| crystal | symmetry | system | experimental value | functional | calculated band gap [eV] |
|---|---|---|---|---|---|
| Ga3Al2As5 | No. 8 | - | Al0.40Ga0.60As (alloy, F-43m): band gap 1.92 eV (film, 296 K, band-edge photoluminescence peak energy, composition by AES) | HSE06@PBE | 2.0 |
| Bi3SbSe6 | - | sheet | - | GGA-PBEsol | 0.7 |